First-principles data

## cubic Mn2ZnGa (Fm-3m), (1 1 0) slab, thickness t = 4.1 Å
r²SCAN results
magnetic moment: 2.02 μB per atom

## tetragonal Rb2NaHgF6 (I4/m), Ba_Rb defect, 1 in every 6 substituted
GGA-PBEsol results
substitution energy: -5.37 eV

## orthorhombic Fe4PtNi (Pmmm), (1 1 0) slab, thickness t = 6.2 Å
GGA-PBEsol results
largest spin moment on one atom: 2.917 μB

## hexagonal KScO2 (P63/mmc), S_O defect, 1 in every 16 substituted
mBJ results
computed widest gap near the Fermi level: 4.686 eV
computed gap between filled and empty levels: 4.686 eV

## β-KSiH3 (Pnma), Ge_Si defect, 1 in every 8 substituted
HSE06 results
lattice constant a: 8.855 Å
lattice constant b: 5.423 Å
lattice constant c: 6.879 Å
mean distance from the doped site to its 3 nearest neighbours: 1.608 Å
change in volume per atom: 0.667 %

## orthorhombic Sr3Pd3GaSn2 (Amm2)
r²SCAN+SOC results
computed band gap: 0.00 eV

## VGaO3 (P63/mmc), In substituting for Ga, 1 in 8
GGA-PBEsol results
density of states within about 0.4 eV of the Fermi level: 0.592 states/eV per atom
spin polarisation near the Fermi level: 99.41 %
net spin moment of the cell: 16 μB
largest spin moment on one atom: 1.699 μB

## monoclinic Zn5S2SeTe2 (Cm), (0 1 0) slab, thickness t = 6.0 Å
LDA results
ionization energy: 5.85 eV